cesium platinide (space group #194), conduction-band electrons
functional: HSE06 with spin–orbit coupling
Seebeck coefficient at 600 K (doping 1e+18 per cm³): -734 μV/K
Seebeck coefficient at 600 K (doping 1e+19 per cm³): -536 μV/K
Seebeck coefficient at 600 K (doping 1e+20 per cm³): -338 μV/K
Seebeck coefficient at 600 K (doping 1e+21 per cm³): -146 μV/K

wurtzite copper hydride, conduction-band electrons
functional: r2SCAN with spin–orbit coupling
remark: The undoped crystal's own electrons and holes change the coefficient by 10 μV/K or more up to 10¹⁸ per cm³ at 600 K and up to 10¹⁹ at 900 K, and the second set's often at heavier doping and lower temperature too. Those values hang on the gap, and on giving electrons and holes the same relaxation time. r2SCAN usually makes a gap too narrow. HSE06 gives these bands a gap of 1.46 eV
Seebeck coefficient at 600 K (doping 1e+18 per cm³): -572 μV/K
Seebeck coefficient at 600 K (doping 1e+19 per cm³): -387 μV/K
Seebeck coefficient at 600 K (doping 1e+20 per cm³): -196 μV/K
Seebeck coefficient at 600 K (doping 1e+21 per cm³): -55 μV/K

AlOCl (space group Pmmn), electrons
functional: r2SCAN with spin–orbit coupling
Seebeck coefficient at 600 K (doping 1e+18 per cm³): -466 μV/K
Seebeck coefficient at 600 K (doping 1e+19 per cm³): -271 μV/K
Seebeck coefficient at 600 K (doping 1e+20 per cm³): -105 μV/K

CdSnSbP (space group #9), conduction-band electrons
functional: HSE06 with spin–orbit coupling
Seebeck coefficient at 600 K (doping 1e+18 per cm³): -227 μV/K
Seebeck coefficient at 600 K (doping 1e+19 per cm³): -89 μV/K

Sr2ZnSbP (space group #11), conduction-band electrons
functional: HSE06 with spin–orbit coupling
Seebeck coefficient at 600 K (doping 1e+18 per cm³): -644 μV/K
Seebeck coefficient at 600 K (doping 1e+19 per cm³): -447 μV/K
Seebeck coefficient at 600 K (doping 1e+20 per cm³): -252 μV/K
Seebeck coefficient at 600 K (doping 1e+21 per cm³): -87 μV/K

Zn4V2O9 (space group P21), electrons
functional: hybrid DFT (HSE06)
Seebeck coefficient at 600 K (doping 1e+18 per cm³): -698 μV/K
Seebeck coefficient at 600 K (doping 1e+19 per cm³): -500 μV/K
Seebeck coefficient at 600 K (doping 1e+20 per cm³): -301 μV/K
Seebeck coefficient at 600 K (doping 1e+21 per cm³): -96 μV/K

sodium borohydride (space group #137), conduction-band electrons
functional: r2SCAN with spin–orbit coupling
Seebeck coefficient at 600 K (doping 1e+18 per cm³): -619 μV/K
Seebeck coefficient at 600 K (doping 1e+19 per cm³): -422 μV/K
Seebeck coefficient at 600 K (doping 1e+20 per cm³): -241 μV/K
Seebeck coefficient at 600 K (doping 1e+21 per cm³): -108 μV/K

CuZnGaSe3 (space group Cm), holes
functional: r2SCAN with spin–orbit coupling
remark: The undoped crystal's own electrons and holes change the coefficient by 10 μV/K or more up to 10¹⁸ per cm³ at 600 K and up to 10¹⁹ at 900 K, and the second set's often at heavier doping and lower temperature too. Those values, of which some even have their sign reversed, hang on the gap, and on giving electrons and holes the same relaxation time. r2SCAN usually makes a gap too narrow. HSE06 gives these bands a gap of 1.17 eV
Seebeck coefficient at 600 K (doping 1e+18 per cm³): 238 μV/K
Seebeck coefficient at 600 K (doping 1e+19 per cm³): 420 μV/K
Seebeck coefficient at 600 K (doping 1e+20 per cm³): 232 μV/K
Seebeck coefficient at 600 K (doping 1e+21 per cm³): 65 μV/K

Zn2TiF8 (space group #12), p-type carriers
functional: HSE06 with spin–orbit coupling
Seebeck coefficient at 600 K (doping 1e+18 per cm³): 826 μV/K
Seebeck coefficient at 600 K (doping 1e+19 per cm³): 628 μV/K
Seebeck coefficient at 600 K (doping 1e+20 per cm³): 430 μV/K
Seebeck coefficient at 600 K (doping 1e+21 per cm³): 232 μV/K

Hf3Pd4As4 (space group #6), conduction-band electrons
functional: HSE06 with spin–orbit coupling
Seebeck coefficient at 600 K (doping 1e+18 per cm³): -7 μV/K
Seebeck coefficient at 600 K (doping 1e+19 per cm³): -8 μV/K
Seebeck coefficient at 600 K (doping 1e+20 per cm³): -15 μV/K
Seebeck coefficient at 600 K (doping 1e+21 per cm³): -27 μV/K

Cs3BP2 (space group #15), p-type carriers
functional: r2SCAN with spin–orbit coupling
Seebeck coefficient at 600 K (doping 1e+18 per cm³): 788 μV/K
Seebeck coefficient at 600 K (doping 1e+19 per cm³): 590 μV/K
Seebeck coefficient at 600 K (doping 1e+20 per cm³): 392 μV/K
Seebeck coefficient at 600 K (doping 1e+21 per cm³): 194 μV/K

Ba2ZnSc(BO3)3 (space group #2), conduction-band electrons
functional: HSE06 with spin–orbit coupling
Seebeck coefficient at 600 K (doping 1e+18 per cm³): -524 μV/K
Seebeck coefficient at 600 K (doping 1e+19 per cm³): -328 μV/K
Seebeck coefficient at 600 K (doping 1e+20 per cm³): -149 μV/K
Seebeck coefficient at 600 K (doping 1e+21 per cm³): -19 μV/K